Formula, Space group, Case, Functional, Remark, Result
NbVNi4, Cmmm, -, DFT-r2SCAN, doubtful: the cell and its end members may not have kept one structure, "E_mix (ref. NbNi2 and VNi2, both I4/mmm) 20.02 meV per atom"
tetragonal AlZnPd2, "P4/mmm, #123", -, PET-OMat-S (machine-learned potential), -, formation enthalpy -0.7 eV atom⁻¹
trigonal Ag2SrSe2, "P-3m1, #164", -, PET-MAD-S 1.6 (machine-learned potential), -, VRH shear modulus G 16.12 GPa; VRH-averaged elastic modulus E 43.69 GPa; elastic constant C11 82.91 GPa; elastic constant C12 37.59 GPa; elastic constant C13 35.00 GPa; elastic constant C33 72.13 GPa
monoclinic Mo2CrNa3O6, "C2/m, #12", -, OFR2, not the ground state, maximum spin magnetic moment on a single atom 2.574 μB
trigonal Ga3InP3Sb, "P3m1, #156", +1.6% biaxial strain in the (11-20) plane, PET-OMat-S (machine-learned potential), -, mean atomic volume 25 A^3/atom
tetragonal PtCa2YBa, "P4/mmm, #123", -, DFT-PBEsol, -, VRH shear modulus G 17.18 GPa; VRH-averaged elastic modulus E 44.29 GPa; elastic constant C11 60.53 GPa; elastic constant C12 18.19 GPa; elastic constant C13 18.21 GPa; elastic constant C33 89.25 GPa
orthorhombic ZnIrPt2, "Cmmm, #65", -, DFT-r2SCAN, -, DOS within ~0.2 eV of E_F 0.659 states/eV per atom; average Fermi velocity 5.782 10⁵ m/s; isotropically averaged Drude plasma energy 7.367 eV; directionally averaged resistivity–mean free path product 6.516 10⁻¹⁶ Ω m²
NaBaAs, F-43m, -, PET-OMat-S (machine-learned potential), -, aggregate compressional wave velocity V_P 3.218 km/s; polycrystalline transverse sound velocity 1.653 km/s; Debye temperature (elastic) 167.6 K
BTeF, R3m, -, DFT (LDA), doubtful: it includes the strain energy of another functional's geometry, formation enthalpy -1.1 eV atom⁻¹
cubic rubidium tantalate, "Pm-3m, #221", -, DFT-PBEsol, without LO-TO splitting, highest optical phonon frequency at Γ 490 1/cm
CdMn2SnO6, R3, -, DFT-PBEsol, -, maximum spin magnetic moment on a single atom 3.816 μB
rhombohedral NbBTe, "R-3m, #166", -, SCAN+rVV10, -, mean atomic volume 17 A^3/atom
trigonal SnAu2STe2, "P3m1, #156", on the lattice of In2SnSTe2, DFT-r2SCAN, doubtful: this method may have relaxed the cell to another structure than the given one, lowest zone-center optical phonon frequency (negative if imaginary) -30.70 1/cm
rhombohedral AuSr2As, "R3m, #160", -, PBEsol on HSE06 bands with spin–orbit coupling, -, "isotropic average of the electron mobility at T = 300 K 100.7 cm2/V·s; 300 K electron mobility parallel to the basal plane 112.2 cm2/V·s; μ_n (∥ c, T = 300 K) 77.86 cm2/V·s"
hexagonal SnV4N2O, "P-6m2, #187", -, DFT-r2SCAN, -, formation enthalpy -1.1 eV atom⁻¹
orthorhombic AgCuCaBa, "Amm2, #38", on the lattice of BaCaAuAg, DFT-r2SCAN, -, nearest-neighbor distance averaged over all atoms 2.968 Å; mean distance d_avg of the 9 nearest atoms from the Cu site 3.196 Å
quartz-type aluminum arsenate, -, +1.5% biaxial strain in the (0001) plane, DD-RSH-CAM, -, calculated E_g^dir 9.508 eV
trigonal LuZnRbBr6, "P312, #149", -, DFT-r2SCAN, -, CBM effective mass 0.63 m₀
tetragonal IrCoLuGe2, "I-4m2, #119", +1.5% biaxial strain in the (001) plane, r2SCAN+SOC, -, mean atomic volume 16 A^3/atom
cubic Nb3Hf, "Fm-3m, #225", -, TPSS, -, mean atomic volume 19 A^3/atom
Tl3VSe4, I-43m, -, rVV10, -, formation enthalpy -0.5 eV atom⁻¹
orthorhombic ZrRb2ClI2Br3, "Fmm2, #42", -, DFT-HSE06, -, ω_max(Γ) of the simulation cell 309.1 1/cm
TiOsP, P-62m, -, DFT-PBEsol, -, DOS within ~0.2 eV of E_F 0.717 states/eV per atom
tetragonal Ag2LiSbS4, "I-4, #82", -1% uniaxial strain along [110], DFT-r2SCAN, -, lowest zone-center optical phonon frequency (negative if imaginary) 27.00 1/cm